| Formula | Symmetry | Case | Method | Remark | Result |
|---|---|---|---|---|---|
| rhombohedral In₃Te₄ | R3̄m | [11̄00] axis strained uniaxially by +1.6% | HSE06+D3(BJ) | - | density of states within about 0.2 eV of the Fermi level 0.186 states/eV per atom |
| trigonal Nb₃Co₂NiSi₃ | P3m1 | [0001] axis strained uniaxially by +2% | DFT-r2SCAN | - | density of states within about 0.2 eV of the Fermi level 0.331 states/eV per atom; energy relative to the unstrained cell 3.257 meV/atom; uniaxial stress, positive in tension 3.688 GPa |
| Nb5Pb | Cmmm | - | BEEF-vdW | - | density of states within about 0.2 eV of the Fermi level 0.877 states/eV per atom |
| monoclinic AuPb₄P₂ | C2/m | - | DFT-PBEsol | - | density of states within about 0.2 eV of the Fermi level 0.364 states/eV per atom |
| Zr5Tl | Cmmm | +2.4% biaxial strain in the (010) plane | DFT-r2SCAN | - | density of states within about 0.2 eV of the Fermi level 1.145 states/eV per atom; energy relative to the unstrained cell 6.453 meV/atom; mean in-plane stress, positive in tension 1.744 GPa |
| NpN2 | Fm-3m | - | DFT (LDA) | - | density of states within about 0.2 eV of the Fermi level 1.203 states/eV per atom; mean Fermi velocity 1.220 10⁵ m/s; spin polarisation near the Fermi level 87.27 %; shear modulus (Hill average) 115.4 GPa; Young's modulus (Hill average) 304.5 GPa; elastic constant C11 527.9 GPa |
| hexagonal In₂Te | P6₃/mmc | constrained to the In₂Se lattice | DFT (LDA) | - | density of states within about 0.2 eV of the Fermi level 0.362 states/eV per atom |
| trigonal Ti₂S₃Te | P3m1 | - | rVV10 | - | density of states within about 0.2 eV of the Fermi level 0.400 states/eV per atom |
| Ti2TaOs | P4/mmm | - | DFT-HSE06 | - | density of states within about 0.2 eV of the Fermi level 0.638 states/eV per atom |
| Hf3Te2 | I4/mmm | +2.25% uniaxial strain along [100], other dimensions held | optB88-vdW | - | density of states within about 0.2 eV of the Fermi level 0.480 states/eV per atom |
| tetragonal Ta₄PdCu | P4/mmm | - | BLYP | doubtful | density of states within about 0.2 eV of the Fermi level 0.994 states/eV per atom |
| tetragonal TaMoRu₃Co₃ | P4̄m2 | - | DFT-PBEsol | - | density of states within about 0.2 eV of the Fermi level 0.930 states/eV per atom |
| IrCoNiSi6 | Imm2 | - | r²SCAN+rVV10 | - | density of states within about 0.2 eV of the Fermi level 0.234 states/eV per atom |
| trigonal Si₄GeSn₃ | P3m1 | (0001) in-plane biaxial strain of +1.6%, no out-of-plane cell relaxation | DFT-PBEsol | - | density of states within about 0.2 eV of the Fermi level 0.037 states/eV per atom; energy relative to the unstrained cell 6.152 meV/atom; mean in-plane stress, positive in tension 2.406 GPa |
| trigonal Sn₃TeS₃Se₂ | P3m1 | - | r²SCAN+rVV10 | - | density of states within about 0.2 eV of the Fermi level 0.139 states/eV per atom |
| trigonal VTaCS₂ | P3m1 | - | r²SCAN+rVV10 | - | density of states within about 0.2 eV of the Fermi level 0.291 states/eV per atom |
| tetragonal ZrGaAl₂ | P4/mmm | - | HSEsol+SOC | - | density of states within about 0.2 eV of the Fermi level 0.425 states/eV per atom; mean Fermi velocity 7.184 10⁵ m/s; shear modulus (Hill average) 63.59 GPa; Young's modulus (Hill average) 160.3 GPa; elastic constant C11 190.8 GPa; elastic constant C12 85.40 GPa |
| hexagonal Ru₂Ge | P6₃/mmc | - | LAK | - | density of states within about 0.2 eV of the Fermi level 0.773 states/eV per atom; spin polarisation near the Fermi level -41.55 %; largest spin moment on one atom 1.410 μB |
| orthorhombic Ag₃Cu | Pmmn | - | MS-B86bl | - | density of states within about 0.2 eV of the Fermi level 0.301 states/eV per atom |
| monoclinic RhCoNi₂Pt₂ | Cm | - | HISS | - | density of states within about 0.2 eV of the Fermi level 0.339 states/eV per atom; spin polarisation near the Fermi level -36.78 %; largest spin moment on one atom 2.393 μB |
| Ti3S3Se2Te | P3m1 | - | HSE06+D3(BJ) | - | density of states within about 0.2 eV of the Fermi level 0.143 states/eV per atom |
| cubic MgAu₂Ga | Fm3̄m | +0.8% (001) biaxial strain | mBEEF | - | density of states within about 0.2 eV of the Fermi level 0.258 states/eV per atom; mean Fermi velocity 12.33 10⁵ m/s |
| CaScCu2Ge2 | P-3m1 | - | DFT (LDA) | - | density of states within about 0.2 eV of the Fermi level 0.420 states/eV per atom |
| tetragonal Cs₃OsO₄ | I4/mmm | - | SCAN | - | density of states within about 0.2 eV of the Fermi level 0.656 states/eV per atom; spin polarisation near the Fermi level 100 %; largest spin moment on one atom 0.657 μB |